DFT results

## MnIr2Ga4 (space group No. 166)
DFT (r2SCAN) results
bandwidth of hyperbolic dispersion: 0.00 eV
avg. Im ε_inter for λ from 800 to 2500 nm: 26

## Cu2Au4AlSb (space group R-3m)
DFT (r2SCAN) results
bandwidth of hyperbolic dispersion: 0.00 eV
avg. Im ε_inter for λ from 800 to 2500 nm: 52

## SrMg3Rh (space group No. 11)
DFT (r2SCAN) results
bandwidth of hyperbolic dispersion: 0.00 eV
avg. Im ε_inter for λ from 800 to 2500 nm: 38

## ordered CaNi2As0.5P1.5 (space group No. 115)
DFT (r2SCAN) results
bandwidth of hyperbolic dispersion: 0.00 eV
avg. Im ε_inter for λ from 800 to 2500 nm: 32

## Zr7Zn (space group No. 123)
DFT (r2SCAN) results
bandwidth of hyperbolic dispersion: 0.00 eV
avg. Im ε_inter for λ from 800 to 2500 nm: 58

## ZrTiAu2Ge4 (space group P4mm)
DFT (r2SCAN) results
bandwidth of hyperbolic dispersion: 0.00 eV
avg. Im ε_inter for λ from 800 to 2500 nm: 49

## Y6Ag5Ge (space group No. 65)
DFT (r2SCAN) results
bandwidth of hyperbolic dispersion: 0.00 eV
avg. Im ε_inter for λ from 800 to 2500 nm: 31

## Mg3NiGa3 (space group No. 12)
DFT (r2SCAN) results
bandwidth of hyperbolic dispersion: 0.00 eV
avg. Im ε_inter for λ from 800 to 2500 nm: 33

## Y6AgTe3Se2 (space group No. 12)
r2SCAN+rVV10 results
bandwidth of hyperbolic dispersion: 0.00 eV
avg. Im ε_inter for λ from 800 to 2500 nm: 26

## GdPd2Al3 (space group P6/mmm)
DFT (r2SCAN) results
bandwidth of hyperbolic dispersion: 0.00 eV
avg. Im ε_inter for λ from 800 to 2500 nm: 23

## YSc (space group Pmma)
DFT (r2SCAN) results
bandwidth of hyperbolic dispersion: 0.00 eV
avg. Im ε_inter for λ from 800 to 2500 nm: 27

## BaCuIn2 (space group Cmcm)
DFT (r2SCAN) results
bandwidth of hyperbolic dispersion: 0.00 eV
avg. Im ε_inter for λ from 800 to 2500 nm: 22